Computed values

bare Co(0001) surface, Pt atom (bonded to 7 C) of intact adsorbed Pt(MeCp)Me3, areal coverage of 1.19 per square nanometer | PBEsol ΔSCF on r²SCAN+rVV10 geometries (remark: not checked against measurements; at best metastable, as a reacted form is lower; a charge-transfer final state, so the main line may lie higher; less sure for a transition metal in a compound) | core-level Pt 4f7/2 binding-energy shift (relative to Pt bonded to 8 C in gaseous Pt(MeCp)Me3, after adding the adsorbate-free surface's work function): -0.51 eV
clean AlN(10-10) surface, Pt atom (bonded to 3 C, and to 2 N of the surface) of adsorbed Pt(MeCp)Me3 (with a ligand detached from its metal), areal coverage of 1.08 per square nanometer | HSE06 ΔSCF on r²SCAN+rVV10 geometries (remark: not checked against measurements; partly dissociated, with a bond stretched by over 18%; less sure for a transition metal in a compound) | core-level Pt 4f7/2 binding-energy shift (relative to Pt bonded to 8 C in gaseous Pt(MeCp)Me3): -0.04 eV